the gas-phase reaction Al(N(CH3)2)(CH3)2 → Al(N(CH3)2)(CH3) + CH3 by r2SCAN-D4//PBE0-D3(BJ) (remark: not checked against measurements) -> reaction enthalpy at 298 K 322.0 kJ/mol
the gas-phase protolysis NbCl5 + H2O2 → Nb(OOH)Cl4 + HCl by CCSD(T)//ωB97X-D3(BJ) (remark: the same calculation in ωB97M-V missed its lab check on transition metals' reaction enthalpies) -> reaction enthalpy at 298 K -31.6 kJ/mol
gas-phase ligand exchange between SiCl(CH3)3 and AlH3 to form SiH(CH3)3 and AlH2Cl by ωB97M-V//ωB97X-D3(BJ) (remark: not checked against measurements) -> reaction enthalpy at 298 K -47.2 kJ/mol, Gibbs energy of reaction at 100 °C and 1 bar -52.7 kJ/mol, Gibbs energy of reaction at 200 °C and 1 bar -54.1 kJ/mol, Gibbs energy of reaction at 300 °C and 1 bar -55.4 kJ/mol, Gibbs energy of reaction at 400 °C and 1 bar -56.7 kJ/mol
the gas-phase reaction Al(CH3CH(CH3)O)(CH3)2 → Al(CH3CH(CH3)O)(CH3) + CH3 by rev-vdW-DF2//PBE0-D3(BJ) (remark: not checked against measurements) -> reaction enthalpy at 298 K 326.6 kJ/mol
gas-phase reaction SiH3OCH(CH3)2 → CH3C(CH3)O + SiH4 by PBE0-D3(BJ) (remark: not checked against measurements) -> reaction enthalpy at 298 K 131.1 kJ/mol, reaction entropy at 298 K and 1 bar 141 J/(mol K)
the gas-phase insertion TaF5 + SiCl2 → Ta(SiCl2F)F4 by CCSD(T)//ωB97X-D3(BJ) (remark: the same calculation in ωB97M-V missed its lab check on transition metals' reaction enthalpies) -> reaction enthalpy at 298 K -98.6 kJ/mol
gas-phase reaction SiCl(CH3)3 + C6H5OH → Si(CH3)3(OC6H5) + HCl, second reactant: a molecular model of a phenolic hydroxyl; surface modeled: an oxidised carbon mask, or a resist by r2SCAN-D4//ωB97X-D3(BJ) (remark: not checked against measurements) -> reaction enthalpy at 298 K 9.0 kJ/mol
gas-phase reaction Ru(EtCp)(dmpd) + HF → Ru(EtCp)F + Hdmpd, dmpd: 2,4-dimethylpentadienyl by ωB97M(2)//PBE0-D3(BJ) (remark: not checked against measurements) -> reaction enthalpy at 298 K 195.1 kJ/mol
gas-phase reaction CH2CHNCH2 → CH2CH + CH2N by RPBE//PBE0-D3(BJ) (remark: not checked against measurements) -> reaction enthalpy at 298 K 333.7 kJ/mol
the gas-phase oxidative addition Ru(dmbd)(CO)2 + CH3CH2I → Ru(C2H5)(dmbd)I(CO)2, dmbd: 2,3-dimethylbutadiene by PBE0-D3(BJ)//ωB97X-D3(BJ) (remark: the same calculation in ωB97M-V missed its lab check on transition metals' reaction enthalpies) -> reaction enthalpy at 298 K -87.7 kJ/mol
gas-phase oxidative addition Pt(CH3)2(cod) + SiH2Cl2 → PtH(SiHCl2)(CH3)2(cod), cod: 1,5-cyclooctadiene by PBE0-D3(BJ)//ωB97X-D3(BJ) (remark: the same calculation in ωB97M-V missed its lab check on transition metals' reaction enthalpies) -> reaction enthalpy at 298 K -22.1 kJ/mol
the gas-phase reaction BiH2(NiPr2) → BiH3 + iPrN=CMe2 by PBE0-D3(BJ) (remark: not checked against measurements) -> reaction enthalpy at 298 K 37.0 kJ/mol, reaction entropy at 298 K and 1 bar 172 J/(mol K)
gas-phase reaction Rh(hfac)3 + H2 → RhH(hfac)2 + Hhfac, hfac: hexafluoroacetylacetonato by ωB97M-V//PBE0-D3(BJ) (remark: not checked against measurements) -> reaction enthalpy at 298 K 61.7 kJ/mol, Gibbs energy of reaction at 298 K and 1 bar 31 kJ/mol, Gibbs energy of reaction at 500 K and 1 bar 9 kJ/mol, Gibbs energy of reaction at 700 K and 1 bar -12 kJ/mol
gas-phase reaction RuO4 → RuO2 + O2 by RPBE//PBE0-D3(BJ) (remark: not checked against measurements) -> reaction enthalpy at 298 K 374.2 kJ/mol
the gas-phase reaction Mg(iBu)2 → MgH(iBu) + Me2C=CH2 by ωB97M-V//PBE0-D3(BJ) (remark: not checked against measurements) -> reaction enthalpy at 298 K 85.5 kJ/mol, Gibbs energy of reaction at 298 K and 1 bar 34 kJ/mol, Gibbs energy of reaction at 500 K and 1 bar -4 kJ/mol, Gibbs energy of reaction at 700 K and 1 bar -42 kJ/mol
gas-phase ligand exchange Ir(acac)(cod) + SiH2Cl2 → Ir(cod)Cl + SiH2ClOC(CH3)(CHC(CH3)(O)), acac: acetylacetonate, cod: 1,5-cyclooctadiene by PBE0-D3(BJ)//ωB97X-D3(BJ) (remark: not checked against measurements) -> reaction enthalpy at 298 K 78.2 kJ/mol
gas-phase reaction BH2F → BHF + H by ωB97M(2)//PBE0-D3(BJ) (remark: not checked against measurements) -> reaction enthalpy at 298 K 438.6 kJ/mol
the gas-phase reaction InBr3 + NH3 → InBr2(NH2) + HBr by CCSD(T)//PBE0-D3(BJ) (remark: not checked against measurements) -> reaction enthalpy at 298 K 105.8 kJ/mol
gas-phase reaction Pb(OiPr)2 → Pb(OH)(OiPr) + propene by ωB97M(2)//PBE0-D3(BJ) (remark: not checked against measurements) -> reaction enthalpy at 298 K 62.3 kJ/mol
SiH2Cl2 + H2O2 → SiHCl2OOH + H2 (gas-phase protonolysis) by CCSD(T)//ωB97X-D3(BJ) -> reaction enthalpy at 298 K -87.8 kJ/mol
gas-phase reaction SiMe3(NMe2) + NH3 → SiMe2(NH2)(NMe2) + CH4 by CCSD(T)//PBE0-D3(BJ) -> reaction enthalpy at 298 K -66.9 kJ/mol
gas-phase ligand exchange between TaCl5 and Al(C2H5)3 to form Ta(C2H5)Cl4 and Al(C2H5)2Cl by PBE0-D3(BJ)//ωB97X-D3(BJ) (remark: not checked against measurements) -> reaction enthalpy at 298 K -55.0 kJ/mol
gas-phase ligand exchange between NbCl5 and Al(CH3)3 to form Nb(CH3)Cl4 and Al(CH3)2Cl by PBE0-D3(BJ)//ωB97X-D3(BJ) (remark: not checked against measurements) -> reaction enthalpy at 298 K -51.5 kJ/mol
gas-phase ligand exchange between ZrCl4 and SiH(CH3)3 to form ZrHCl3 and SiCl(CH3)3 by ωB97M-V//ωB97X-D3(BJ) (remark: not checked against measurements) -> reaction enthalpy at 298 K 78.8 kJ/mol, Gibbs energy of reaction at 100 °C and 1 bar 73.8 kJ/mol, Gibbs energy of reaction at 200 °C and 1 bar 72.1 kJ/mol, Gibbs energy of reaction at 300 °C and 1 bar 70.3 kJ/mol, Gibbs energy of reaction at 400 °C and 1 bar 68.4 kJ/mol